TiCo6Si6 in P6/mmm, (10-11) surface, 10.9 Å film; GGA-PBEsol; magnetic moment: 0.00 μB per atom
Mn₃Ta₂Si in P6₃/mmc, (101̄0) slab, thickness t = 4.2 Å; GGA-PBEsol; magnetic moment: 0.33 μB per atom
V3Se4 in C2/m; PBEsol+SOC; magnetic moment: 0.29 μB per atom
CoIr₃Ru, slab cut parallel to the (001) plane, thickness: approx. 10 Å, indexing: ordered cell; GGA-PBEsol; magnetic moment: 0.25 μB per atom